Simulation summary

At the MACE-MPA-0 (machine-learned potential) level, TaVCo6 (Pmm2, No. 25) shows a bulk modulus B_0 of 215 GPa.
At the PET-OMat-S (machine-learned potential) level, VMoB2 (Amm2) shows a bulk modulus B_0 of 282 GPa.
At the HSE06 level, Ag2Al (Cmcm, No. 63) shows a bulk modulus B_0 of 92 GPa.
At the GGA-PBEsol level, Sr4Zn3Ga (Pmm2, No. 25) shows a bulk modulus B_0 of 28 GPa.
According to PET-MAD-S 1.6 (machine-learned potential), Ag2HgPbS2Te2 (C2) has a bulk modulus B_0 of 42 GPa.
According to PET-OMat-S (machine-learned potential), MgCd2HgS4 (P3m1, No. 156) has a bulk modulus B_0 of 53 GPa.
According to HSE06, Ni2CuPb (Fm-3m, No. 225) has a bulk modulus B_0 of 142 GPa.
At the MACE-MPA-0 (machine-learned potential) level, Fe8Rh3Mn2Ni3 (Amm2, No. 38) shows a bulk modulus B_0 of 149 GPa.
At the GGA-PBEsol level, Hf5Al2N3 (R-3m) shows a bulk modulus B_0 of 180 GPa.
At the r²SCAN level, Ag6CdGa (P4/mmm, No. 123) shows a bulk modulus B_0 of 97 GPa.
According to GGA-PBEsol, Sr2VNbO6 (C2/m, No. 12) (spin-polarized, FM) has a bulk modulus B_0 of 156 GPa.
At the HSE06 level, Sr2CdGeN (P21/m, No. 11) shows a bulk modulus B_0 of 47 GPa.
According to r²SCAN, SrAgTeF (P4/nmm, No. 129) has a bulk modulus B_0 of 52 GPa.
At the r²SCAN+rVV10 level, InAl3STe5 (Cm, No. 8) (fixed InSb3STe5 cell) (remark: doubtful: a control may not isolate what it is meant to, or may not be quite as described) shows a bulk modulus B_0 of 15 GPa.
According to GGA-PBEsol, Ag has a bulk modulus B_0 of 119 GPa. Experimentally, Ag (Fm-3m) has a bulk modulus of 100.7 GPa (fcc).
According to PET-OMat-S (machine-learned potential), FePd6Co (P4/mmm, No. 123) has a bulk modulus B_0 of 144 GPa.
According to r²SCAN, AuNi4In (Cmmm, No. 65) has a bulk modulus B_0 of 178 GPa.
According to EAM (force field), CoPdNi4 (Pm, No. 6) has a bulk modulus B_0 of 168 GPa.
At the PET-OMAD-S (machine-learned potential) level, La4Ga3 (R-3, No. 148) shows a bulk modulus B_0 of 53 GPa.
According to GGA-PBEsol, MgRuAl (Amm2, No. 38) has a bulk modulus B_0 of 129 GPa.
According to MACE-MPA-0 (machine-learned potential), A15 Mo3Sn (Pm-3n, No. 223) has a bulk modulus B_0 of 269 GPa.
According to N12, SrCaMgH6 (P3m1, No. 156) has a bulk modulus B_0 of 50 GPa.
According to SevenNet-0 (machine-learned potential), half-Heusler ZrNiSn has a bulk modulus B_0 of 116 GPa.
At the PET-OMat-S (machine-learned potential) level, Cu2P2O7 (P21/c, No. 14) shows a bulk modulus B_0 of 91 GPa.
According to r²SCAN, Pd3Se2 (R32) has a bulk modulus B_0 of 98 GPa.
According to GGA-PBEsol, Nb2Au (C2/m, No. 12) has a bulk modulus B_0 of 186 GPa.
At the GGA-PBEsol level, SrCo2SiGe (I4mm, No. 107) shows a bulk modulus B_0 of 88 GPa.
According to GGA-PBEsol, cubic ZrN has a bulk modulus B_0 of 270 GPa. In the lab, it shows a bulk modulus of 248 GPa.
According to EAM (force field), WCuAl (Imma) has a bulk modulus B_0 of 171 GPa.
At the PET-OMat-S (machine-learned potential) level, FePt5 (Cmmm, No. 65) shows a bulk modulus B_0 of 175 GPa.
At the MACE-MPA-0+D3(BJ) (machine-learned potential) level, orthorhombic CaTiO3 shows a bulk modulus B_0 of 184 GPa. In experiments on it, the bulk modulus is 176 GPa.
According to GGA-PBEsol, Sc2CuIn3 (P3m1, No. 156) has a bulk modulus B_0 of 77 GPa.